At the r²SCAN+rVV10 level, the reaction Ta-N + HCl → Ta-Cl + H-N of one molecule with one Ta-N bond in amorphous phase of Ta$_3$N$_5$ (at one 1.89 Å bond picked for a low transition state, with the attacked Ta bonded to 5 N, and the leaving N to 3 Ta at angles of 93° and 172° to the bond) (remark: this method missed its lab check on reaction energies; a learned potential made the glass; other bonds change too; the search is unsure in glasses with a metal; the molecule splits at another bond first; the attacked bond doesn't fully break) shows a reaction Gibbs energy at 25 °C and 1 bar partial pressure of each gas of 0.73 eV, a reaction Gibbs energy at 400 °C and 1 bar partial pressure of each gas of 1.35 eV and a reaction Gibbs energy at 900 °C and 1 bar partial pressure of each gas of 2.15 eV.
According to r²SCAN+rVV10, the reaction Hf-O + H2 → Hf-H + H-O of one molecule with one Hf-O bond in amorphous phase of Hf$_2$Si$_2$O$_5$N$_2$ (at one 1.96 Å bond picked for a low transition state, with the attacked Hf bonded to 4 O and 2 N, and the leaving O to 1 Si and 1 Hf at an angle of 131° to the bond) (remark: this method missed its lab check on reaction energies; a learned potential made the glass; other bonds change too; the search is unsure in glasses with a metal; the attacked bond doesn't fully break) has a reaction Gibbs energy at 25 °C and 1 bar partial pressure of each gas of 1.33 eV, a reaction Gibbs energy at 400 °C and 1 bar partial pressure of each gas of 1.83 eV and a reaction Gibbs energy at 900 °C and 1 bar partial pressure of each gas of 2.51 eV.
According to r²SCAN+rVV10, the reaction Ca-O + H2 → Ca-H + H-O of one molecule with one Ca-O bond in amorphous phase of CaMgSi$_2$O$_6$ (at one 2.45 Å bond picked for a low product, with the attacked Ca bonded to 5 O, and the leaving O to 1 Si, 1 Mg and 1 Ca at angles of 98° and 137° to the bond) (remark: this method missed its lab check on reaction energies; a learned potential made the glass; other bonds change too; the search is unsure in glasses with a metal) has a reaction Gibbs energy at 25 °C and 1 bar partial pressure of each gas of 1.22 eV, a reaction Gibbs energy at 400 °C and 1 bar partial pressure of each gas of 1.72 eV and a reaction Gibbs energy at 900 °C and 1 bar partial pressure of each gas of 2.39 eV.
At the r²SCAN+rVV10 level, the reaction Si-CH3 + HBr → Si-Br + CH4 of one molecule with one Si-CH3 bond in hydrogenated amorphous silicon-carbon alloy (a-SiC:H) with 42 at.% H (model composition Si$_{40}$C$_{44}$H$_{60}$) (at one 1.86 Å bond picked as typical, with the attacked Si bonded to 4 C, and the leaving C to 3 H and 1 Si at angles of 107°, 113° and 114° to the bond) (remark: this method missed its lab check on reaction energies; the glass is a bond-switching model) shows a G(products) − G(reactants) at 25 °C with the by-product in the gas phase and each gas at 1 bar of -1.07 eV, a G(products) − G(reactants) at 400 °C with the by-product in the gas phase and each gas at 1 bar of -1.03 eV and a G(products) − G(reactants) at 900 °C with the by-product in the gas phase and each gas at 1 bar of -0.95 eV.
According to r²SCAN+rVV10, the reaction Si-H + HCl → Si-Cl + H2 of one molecule with one Si-H bond in silicon-rich hydrogenated amorphous silicon nitride (SiN:H) with 13% H (modelled as Si52N56H16) (at one 1.5 Å bond picked for a low transition state and for a low product, with the attacked Si bonded to 1 H, 2 N and 1 Si, and the leaving H to 1 Si) (remark: this method missed its lab check on reaction energies; the glass is a bond-switching model) has a G(products) − G(reactants) at 25 °C with the by-product in the gas phase and each gas at 1 bar of -1.26 eV, a G(products) − G(reactants) at 400 °C with the by-product in the gas phase and each gas at 1 bar of -1.20 eV and a G(products) − G(reactants) at 900 °C with the by-product in the gas phase and each gas at 1 bar of -1.13 eV.
According to r²SCAN+rVV10, the reaction Al-O + H2 → Al-H + H-O of one molecule with one Al-O bond in amorphous phase of Al$_3$O$_3$N (at one 1.79 Å bond picked as typical, with the attacked Al bonded to 2 O and 2 N, and the leaving O to 3 Al at angles of 119° and 139° to the bond) (remark: this method missed its lab check on reaction energies; a learned potential made the glass; other bonds change too; the search is unsure in glasses with a metal; the attacked bond doesn't fully break) has a reaction Gibbs energy at 25 °C and 1 bar partial pressure of each gas of 2.82 eV, a reaction Gibbs energy at 400 °C and 1 bar partial pressure of each gas of 3.32 eV and a reaction Gibbs energy at 900 °C and 1 bar partial pressure of each gas of 4.01 eV.
According to r²SCAN+rVV10, the reaction Si-C + HBr → Si-Br + H-C of one molecule with one Si-C bond in amorphous SiOC (9 at.% C, no H, modeled as Si$_{42}$C$_{10}$O$_{64}$) (at one 1.97 Å bond picked for a low transition state, with the attacked Si bonded to 2 O and 2 C, and the leaving C to 4 Si at angles of 84°, 104° and 129° to the bond) (remark: this method missed its lab check on reaction energies; the glass is a bond-switching model) has a reaction Gibbs energy at 25 °C and 1 bar partial pressure of each gas of 1.07 eV, a reaction Gibbs energy at 400 °C and 1 bar partial pressure of each gas of 1.69 eV and a reaction Gibbs energy at 900 °C and 1 bar partial pressure of each gas of 2.49 eV.
According to r²SCAN+rVV10, the reaction Te-O + H2O → Te-OH + H-O of one molecule with one Te-O bond in amorphous phase of TeO$_2$ (at one 2.02 Å bond picked as typical, with the attacked Te bonded to 4 O, and the leaving O to 2 Te at an angle of 119° to the bond) (remark: this method missed its lab check on reaction energies; a learned potential made the glass; the attacked bond doesn't fully break) has a reaction Gibbs energy at 25 °C and 1 bar partial pressure of each gas of 0.90 eV, a reaction Gibbs energy at 400 °C and 1 bar partial pressure of each gas of 1.53 eV and a reaction Gibbs energy at 900 °C and 1 bar partial pressure of each gas of 2.32 eV.